First-principles data

compound & space group & method & calculated band gap [eV] \\
\hline
rubidium tetrachloromanganate(II) & I4/mmm & HISS & 6.08 \\